| compound | system | theory | remark | log10 of the rate constant of crossing the barrier in s⁻¹ (from the adsorbed state, 100 °C) | log10 of the rate constant of crossing the barrier in s⁻¹ (from the adsorbed state, 200 °C) | log10 of the rate constant of crossing the barrier in s⁻¹ (from the adsorbed state, 300 °C) | log10 of the rate constant of crossing the barrier in s⁻¹ (from the adsorbed state, 400 °C) |
|---|---|---|---|---|---|---|---|
| SiO2(101) surface (α-cristobalite) bearing 4.9 OH/nm² as single silanols | reaction O-H* + GaEt3 → O-GaEt2* + C2H6 (first ligand exchange), in-plane supercell area 1.63 nm² | transition-state theory on rev-vdW-DF2//r2SCAN+rVV10 | r2SCAN+rVV10 missed its lab check on barriers | 5.3 | 6.9 | 7.9 | 8.7 |